We ran PET-OMAD-S (machine-learned potential) on a (010) slab of Ag3 Cl5 Na2 [C2/m] (7.9 Å thick film) and found that its specific surface energy is 0.3 J/m^2.